Boltzmann equation in PET-MAD, on a structure that the potential relaxed and DFT didn't predicts that Be₄TeO₇ [#186] (temperature: 300) has a ratio of coherences' conductivity κ_C to total lattice thermal conductivity at 300 K (Boltzmann equation, machine-learned force field) of 0.55 %, a four-phonon scattering rate normalized to the total rate for heat-carrying phonons at 300 K (BTE with MLP force constants) of 2.2 %, a phonon mean free path at 50% cumulative lattice thermal conductivity at 300 K (BTE, machine-learning potential) of 194.8 nm, a lattice thermal conductivity κ_a at 300 K (Boltzmann transport, ML potential) of 60.76 W/mK, a MLIP-BTE κ_l ∥ b at 300 K of 60.76 W/mK and a c-axis lattice thermal conductivity at 300 K from the Boltzmann transport equation with a machine-learned potential of 48.34 W/mK.
Boltzmann equation in PET-MAD, on a structure that the potential relaxed and DFT didn't predicts that MoSI [F-43m] (temperature: 300) has a ratio of coherences' conductivity κ_C to total lattice thermal conductivity at 300 K (Boltzmann equation, machine-learned force field) of 2.67 %, a four-phonon scattering rate normalized to the total rate for heat-carrying phonons at 300 K (BTE with MLP force constants) of 4.6 %, a phonon mean free path at 50% cumulative lattice thermal conductivity at 300 K (BTE, machine-learning potential) of 44.0 nm, a lattice thermal conductivity κ_a at 300 K (Boltzmann transport, ML potential) of 3.49 W/mK, a MLIP-BTE κ_l ∥ b at 300 K of 3.49 W/mK and a c-axis lattice thermal conductivity at 300 K from the Boltzmann transport equation with a machine-learned potential of 3.49 W/mK.
Boltzmann equation in PET-OMat, on a structure that the potential relaxed and DFT didn't predicts that GdYO2H2 [R3m] (temperature: 300) has a ratio of coherences' conductivity κ_C to total lattice thermal conductivity at 300 K (Boltzmann equation, machine-learned force field) of 0.85 %, a four-phonon scattering rate normalized to the total rate for heat-carrying phonons at 300 K (BTE with MLP force constants) of 5.1 %, a phonon mean free path at 50% cumulative lattice thermal conductivity at 300 K (BTE, machine-learning potential) of 87.7 nm, a lattice thermal conductivity κ_a at 300 K (Boltzmann transport, ML potential) of 15.82 W/mK, a MLIP-BTE κ_l ∥ b at 300 K of 15.82 W/mK and a c-axis lattice thermal conductivity at 300 K from the Boltzmann transport equation with a machine-learned potential of 13.82 W/mK.
Boltzmann equation in PET-MAD, on a structure that the potential relaxed and DFT didn't gives YAuO2 [R-3m] (temperature: 300) a ratio of coherences' conductivity κ_C to total lattice thermal conductivity at 300 K (Boltzmann equation, machine-learned force field) of 0.88 %, a four-phonon scattering rate normalized to the total rate for heat-carrying phonons at 300 K (BTE with MLP force constants) of 10.9 %, a phonon mean free path at 50% cumulative lattice thermal conductivity at 300 K (BTE, machine-learning potential) of 36.9 nm, a lattice thermal conductivity κ_a at 300 K (Boltzmann transport, ML potential) of 11.60 W/mK, a MLIP-BTE κ_l ∥ b at 300 K of 11.60 W/mK and a c-axis lattice thermal conductivity at 300 K from the Boltzmann transport equation with a machine-learned potential of 14.48 W/mK.